Computed values

Compound; Space group; Functional; Bulk modulus [GPa]
triclinic SbAsTe3; P1, triclinic; PET-OMat-S+D3(BJ) (machine-learned potential); 27